Within LDA, Sn₂SiN₄ (Imma) (remark: doubtful: it includes the strain energy of another functional's geometry) is found to have an E_mix (ref. Si₃N₄ and Sn₃N₄, both Fd-3m) of 102.1 meV atom⁻¹.